HSE06 on r²SCAN geometries run on low-density amorphous structure of InGaZnO4 at 4.75 grams per cubic centimetre, O atom (neighbours Zn at 1.82 Å (which has 3 O), Ga at 1.84 Å (4 O), Zn at 1.94 Å (4 O); 2.92 Å from the defect) at an O vacancy holding one H (charge -1; as H on metal; the missing O was bonded to 1 Ga and 2 Zn; nearest metals Ga at 1.8 Å, Zn at 2.3 Å, Zn at 2.7 Å, In at 3.1 Å and Ga at 3.8 Å) (remark: such values missed their lab check; a learned potential made the glass; metals trap two of the electrons, and in HSE06 such forms are almost never as stable as charge +1) finished: ¹⁷O quadrupole coupling C_Q (eQV_zz/h) = 4.69 MHz, EFG asymmetry parameter η = 0.49